Within RPBE, the (001) surface of LiIrSn4 [I4/mcm] is found to have an energy of oxygen adsorption with the revised Perdew–Burke–Ernzerhof (RPBE) functional of 0.54 eV, a ΔE_OOH* (RPBE) of 2.98 eV and a ΔE(*O) − ΔE(*OOH) (GGA-RPBE) of -2.44 eV.